DFT results

Ga-doped wurtzite Al0.83Sc0.17N with Ga on 8.33% of cation sites, stress-free, one quasi-random Al36Sc8Ga4N48 cell, lowest unconstrained path found for polarization reversal in 48 formula units; HSE06 on r2SCAN+rVV10 geometries (remark: not checked against measurements); switching barrier: 74.9 meV per formula unit